DFT results

At the r²SCAN level, ruthenium silicide (RuSi) [Pm-3m, No. 221] (under uniaxial tension along [211], all other stress components relaxed) shows a d(Ru–Si) of the most stretched bond at tensile strain ε = 0% of 2.523 Å, a d(Ru–Si) of the most stretched bond at tensile strain ε = 1% of 2.548 Å, a d(Ru–Si) of the most stretched bond at tensile strain ε = 2.5% of 2.585 Å and a d(Ru–Si) of the most stretched bond at tensile strain ε = 5% of 2.648 Å.